DFT results

cubic indium oxide, Zn_In-Ti_In associate, ground-state structure at each charge state q / DFT-HSE06 (remark: not checked against measurements) / lowest principal value of the force dipole tensor at defect charge q = 0 (positive when it dilates the crystal) -14.1 eV / intermediate principal elastic dipole component, charge 0 (sign convention: positive = expansive) -9.0 eV / highest principal component of the elastic dipole tensor, P_max (charge state 0, positive for expansion of the host) -8.8 eV
4H-silicon carbide, Mg_Si-B_Si associate, 4H polytype, charge 0, spin 3/2, on the quasi-cubic site of Si and the quasi-cubic site of Si, about C1 symmetry, nucleus: Si with 4 C at 1.88 to 1.90 Å, 1.88 Å from the atom with the most spin / DFT-HSE06 (remark: the ground state is unsure; the isotropic part lacks core polarization) / weakest principal silicon-29 hyperfine coupling 11.3 MHz / ²⁹Si principal hyperfine coupling constant (intermediate in magnitude) 12.2 MHz / largest-magnitude principal value of the ²⁹Si hyperfine tensor 12.5 MHz
Bi substituting for Cu in amorphous Cu₅₀Ta₅₀, site-averaged / PBEsol on r2SCAN geometries (remark: not checked against measurements; a learned potential made the glass; only 1 site gave a value; sites were chosen for an easy hop of the host's atom) / impurity–vacancy binding energy with a neighboring V_Cu (positive values mean attraction) 0.13 eV / jump barrier into an adjacent copper vacancy 0.86 eV
monoclinic HfO2 (space group P21/c), Pd on Hf's site, charge +2, spin 1, about C1 symmetry, nucleus: O with 1 Pd at 2.10 Å and 3 Hf at 2.20 to 2.46 Å, 3.14 Å from the atom with the most spin / DFT-HSE06 / ¹⁷O HFC principal value Aii (lowest in magnitude) -1.49 MHz / oxygen-17 hyperfine interaction tensor eigenvalue with the middle absolute value -2.32 MHz / largest-magnitude principal value of the ¹⁷O hyperfine tensor -16.0 MHz / core contribution to the ¹⁷O Fermi contact term 4.04 MHz
alpha-quartz silica (space group P3₂21), Ga_Si-As_Si associate, ground-state structure at each charge state q / DD-r2SCAN (remark: the pair may not be bound; not checked against measurements) / defect relaxation volume in charge state -2 at EF = E_VBM 25.9 Å3 / ΔV_rel (q = -2, EF = EC) -15.4 Å3 / linear strain dependence of the formation energy under in-plane biaxial tension on (001), defect charge -2, Fermi level pinned at the valence band edge -69 meV/% / dE_f/dε for uniaxial stress ∥ [100] (ε > 0 in tension, q = -2, EF = E_VBM, min. over orientations) -51 meV/% / formation energy change per unit tensile strain under [100] uniaxial stress, highest value over orientations, q = -2, EF at the valence band maximum -4 meV/%
amorphous Ga-Zn oxide (Ga:Zn = 2:1), Ga atom (bonded to 4 O; 3.89 Å from the defect) at an O vacancy (charge +2; the missing O was bonded to 2 Ga and 1 Zn; nearest metals Ga at 2.0 Å, Ga at 2.4 Å, Zn at 2.9 Å, Ga at 3.0 Å and Zn at 3.7 Å) / LAK on r2SCAN geometries (remark: such values missed their lab check; a learned potential made the glass; includes a lasting rearrangement of the glass) / C_Q(⁷¹Ga) -17.4 MHz
bare (-111) surface of monoclinic ZrO₂, surface O atom (bonded to 2 Zr, and to Zr of the adsorbate; 0.1 Å above the adsorbate-free surface's top heavy atom) beside intact adsorbed Zr(NEtMe)4, adsorption density 0.75 nm⁻² / HSE06 ΔSCF on r2SCAN+rVV10 geometries (remark: its lab check passed, but had no case like this) / O 1s core ionization energy (relative to the vacuum level of the surface with no adsorbate, calibrated using one experimental peak) 534.54 eV / O 1s chemical shift referenced to the substrate's own O 1s line -0.64 eV
the aqueous cleavage of the Si-N bond of Si(NH2)2F-NHSiH3 (a cluster model of silicon nitride) by water (helped by H3PO4), 3 further explicit waters, etchant at 1 mol/L, associative path / LC-ωPBE-D3(BJ)/SMD//B3LYP-D4 (remark: this method missed its lab check; the change with temperature is unreliable; probably overstates the barrier, as another protonated group would leave first; another of the molecules may react from a side branch more easily; ωB97M-V's Si-N barriers are far below those from measured etch rates) / log10 of the Eyring rate constant per bond (s⁻¹) at 80 °C and 1 M etchant 3.0 / log10 of the Eyring rate constant per bond (s⁻¹) at 160 °C and 1 M etchant 4.8
a-InGaZnO (In:Ga:Zn = 2:3:1), Ga atom (bonded to 4 O; 3.77 Å from the defect) at interstitial H (charge -1; as H on metal; nearest metals Ga at 1.7 Å, In at 2.2 Å, Ga at 2.8 Å, Zn at 2.9 Å and In at 3.0 Å) / HSE06 on r2SCAN geometries (remark: such values missed their lab check; a learned potential made the glass; usually not the lowest form at this charge; includes a lasting rearrangement of the glass) / C_Q(⁷¹Ga) 18.2 MHz
germanium, S_Ge-In_Ge associate, at the measured lattice, charge 0, spin 1/2, about C3v symmetry, nucleus: S with 3 Ge at 2.47 to 2.48 Å and 1 In at 2.65 Å, part of the defect, 2.47 Å from the atom with the most spin / DFT-HSE06 (remark: the cell is far too small for this state; sensitive to the k-mesh) / ³³S quadrupolar coupling constant CQ 12.9 MHz / asymmetry of the EFG tensor 0.00 / spin density integrated over the atom's Voronoi cell 0.053 electrons / PAW-sphere s spin population of the atom 0.048 electrons / PAW-sphere p spin population of the atom -0.012 electrons / integrated d spin density inside the atomic PAW sphere 0.004 electrons
Si(111), with one H on each top Si atom, after adsorbing 10.4 H per nm², reaction 1/2 H2(g) → H(surface), 1.15 nm² cell / RPBE//r2SCAN+rVV10 (remark: r2SCAN+rVV10 missed its lab check on metals; a rebuilt layer, which a real surface needn't reach) / average ΔE of reaction over the coverage range from 6.9 per nm² to the present coverage -0.10 eV
decomposition SiI₃OCH(CH₃)₂* → CH₃CH(CH₃)O* + SiI₃* on Si/Ti-terminated C54-structured TiSi₂(131) (axes a < b < c) / r2SCAN+rVV10//rev-vdW-DF2 (remark: not checked against measurements; an adsorbate has partly split) / ΔE of reaction with adsorbates at infinite separation -0.95 eV
O vacancy near the interface of SiO₂ on Si-strained Si₀.₇₅Ge₀.₂₅(110), site with bonds to 2 Si in the amorphous SiO₂ layer, 3.5 Å from interface 1, EF at the top of the Si₀.₇₅Ge₀.₂₅ valence band, with respect to O₂ molecules / DFT-r2SCAN (remark: one site in one model; not checked against measurements) / E_form(q = 0) 5.84 eV
gallium nitride, V_N-Mn_Ga associate, charge 0, spin 5/2, about Cs symmetry, nucleus: N with 4 Ga at 1.94 to 1.97 Å, 3.16 Å from the atom with the most spin / r2SCAN on HSE06 geometries (remark: in a test radical the isotropic part was over 25% off the all-electron value) / ¹⁴N isotropic hyperfine coupling constant 2.16 MHz / nitrogen-14 anisotropic hyperfine parameter (A∥ − a)/2 0.39 MHz
Al5Mo (space group R-3c), rearranged defect that began as C on Mo's site / RPBE + defect scattering theory (remark: not checked against measurements; a host atom left its site as it relaxed; another form has nearly the same energy) / average residual resistivity per at.% over crystal directions, dilute limit 79.2 μΩ cm per at.%
reactant complex of the gas-phase ligand exchange Ni(acac)2 + SiCl4 → Ni(acac)Cl + SiCl3OC(CH3)(CHC(CH3)(O)), triplet; acac: acetylacetonate / r2SCAN-D4//ωB97X-D3(BJ) (remark: not checked against measurements; a ground state's spin is unsure) / relative enthalpy ΔH at 298 K (isolated reactants taken as zero) -23.1 kJ mol⁻¹